First-principles data

When the removal of one surface atom as CF2(g) on diamond(100)-(2×1), with one H on each dimer atom, after replacing 15.8 H per nm² by F (periodic surface cell, 1.01 nm² in area) is calculated with RPBE//r2SCAN+rVV10 (remark: not checked against measurements; an upper bound), the removal energy (at the easiest site found, with any ligands taken from the surface) is 6.90 eV.

We ran PBEsol + Landauer transport on S at the (11-22)[1-100] symmetric tilt boundary in hexagonal close-packed Ru (substitutional at Ru site, 4.23 solute atoms/nm²) (remark: the same calculation in r2SCAN missed its lab check on pure metals' clean boundaries; may not be converged) and found that its specific resistance added to the clean boundary's is 0.337 fΩ m², its specific resistance is 0.730 fΩ m², its mean electron reflection probability is 54.9 % and its Landauer conductance per area is 0.7521 ×10¹⁵ S/m².

We ran rev-vdW-DF2 on the reaction Ir(Me-amd)(CO)2* → Ir(CH3NC(CH3)NCH2)(CO)2* + H* on Ir(111) precovered with 11.2 Al per nm² (1.61 nm² cell, Me-amd: N,N'-dimethylacetamidinate) (remark: this method missed its lab check on clean surfaces' barriers; the barrier may be far too high, as the path may not begin at the reactant's lowest pose; the search may have missed a lower arrangement of the layer; only an estimate, as no saddle converged; it binds differently on the clean surface) and found that its energy of the transition state less that on the clean surface, both relative to the gas is 0.29 eV.

When the removal of one surface atom as AuH(g) on gold (100) surface, bare before adsorption, with 0.7 × 10¹⁴ H atoms/cm² adsorbed (periodic surface cell, 1.34 nm² in area) is calculated with rev-vdW-DF2//r2SCAN+rVV10 (remark: not checked against measurements; an upper bound), the removal energy (at the easiest site found, with any ligands taken from the surface) is 2.76 eV.

When a bilayer of GaSe-type GaInS2 (S-In-Ga-S from the bottom) on SnS2 with its upper layer shifted 7/12 of the cell's long diagonal from AbC CbbC stacking (sites lettered from the bottom, anions in capitals, strained to a common lattice, AbC AccA is at 1/3) is calculated with r2SCAN+rVV10 (remark: not checked against measurements), the energy relative to AbC AccA stacking is 13.52 meV per unit cell, the interlayer spacing between the facing atomic planes is 3.166 Å and the electrostatic potential step (vacuum above minus below) is 427.3 mV.

When a Cr–Zn defect pair (Cr_i–Zn_Si) in Si (silicon) (charge -1, spin 5/2, about C3v symmetry, nucleus: Si with 3 Si at 2.34 to 2.38 Å, 1 Zn at 2.45 Å and 1 Cr at 2.68 Å, 2.68 Å from the atom with the most spin, mean of 3 alike) is calculated with DD-PBE0 on HSE06 geometries, the net spin on the atom (in its Voronoi cell) is 0.063 electrons.

When an O atom (bonded to 1 In and 3 Zn; 2.82 Å from the defect) at two interstitial H from a split H2 (charge 0; as one H on metal and a hydroxyl; the metals nearest to either H are Zn at 1.7 Å, Zn at 1.7 Å, Zn at 2.3 Å, Zn at 2.4 Å and Zn at 2.6 Å) in amorphous indium-zinc oxide (1:5 In:Zn) is calculated with r²SCAN (remark: not checked against measurements; a learned potential made the glass; with the core hole its sign may differ), the initial-state O 1s binding-energy shift (relative to its element's mean in the defect-free film) is -0.13 eV and the initial-state O 1s binding-energy shift (relative to the same atom without the defect) is -0.01 eV.

When SiCl4* → SiCl3* + Cl*, Co/Si-terminated CoSi(100), 3.2 Me-amd nm⁻² precoverage (1.56 nm² cell, Me-amd: N,N'-dimethylacetamidinate) is calculated with RPBE//rev-vdW-DF2 (remark: the layer has a lower arrangement that the search missed; the barrier may be too low, as DFT didn't follow the whole path; a lower path may have been missed; any barrier to entering the layer is left out), the energy of the transition state relative to the gas-phase reactant is 1.56 eV.

When a vacancy–N defect pair (V_In–N_O) in bixbyite indium oxide (In sublattice position coordinated by 6 O atoms, mean separation 2.19 Å, total spin magnetization 1 μB (charge state +1), 2 μB (charge state 0), metastable state of the +1 defect) is calculated with HSE06 (remark: one charge is never the lowest (negative U); from an extrapolated curve; such values missed their lab check), the relaxation energy (charge 0, from the geometry of charge +1) is 1.50 eV and the Huang Rhys factor (charge 0, from the geometry of charge +1) is 51.

We ran transition-state theory with Eckart tunneling on PBE0-D3(BJ)//ωB97X-D3(BJ) on the homogeneous gas-phase protolytic reaction between SiH(CH3)3 and HBr producing SiBr(CH3)3 and H2 (remark: the same calculation in ωB97M-V missed its lab check on rates) and found that its log10 of the rate constant in cm³ molecule⁻¹ s⁻¹ (100 °C, high-pressure limit) is -27.9, its log10 of the rate constant in cm³ molecule⁻¹ s⁻¹ (200 °C, high-pressure limit) is -24.7, its log10 of the rate constant in cm³ molecule⁻¹ s⁻¹ (300 °C, high-pressure limit) is -22.6 and its log10 of the rate constant in cm³ molecule⁻¹ s⁻¹ (400 °C, high-pressure limit) is -21.1.

We ran PBEsol ΔSCF on r2SCAN geometries on In on Ge's site next to a vacancy of Ge in diamond-cubic Ge (Fd-3m) (at the measured lattice, charge -3, atom: Ge with 3 Ge at 2.46 to 2.49 Å and 1 In at 2.83 Å, 2.2 Å from the defect) (remark: such values missed their lab check; one k-point can split like atoms by about 0.3 eV; less sure, as charge may have moved towards the hole) and found that its core-level Ge 2p binding-energy shift (relative to the perfect crystal) is -1.00 eV.

We ran r²SCAN on an In atom (bonded to 6 O at 2.10 to 2.25 Å) in amorphous indium-zinc oxide (5:1 In:Zn) (defect-free quenched configuration #4) (remark: such values missed their lab check, which had only other elements; a learned potential made the glass) and found that its quadrupole coupling C_Q of ¹¹⁵In is -139 MHz and its field-gradient asymmetry η is 0.63.